Simulation summary

melt-quenched amorphous Zn0.56Si0.3W0.14O1.58
functional: r2SCAN+rVV10
remark: a learned potential made the glass
material density: 4.776 g/cm^3
Young's modulus: 69.6 GPa
⟨CN_cation⟩: 4.36
avg. bond length: 1.866 Å
formation energy per atom (E_form): -2.21 eV atom⁻¹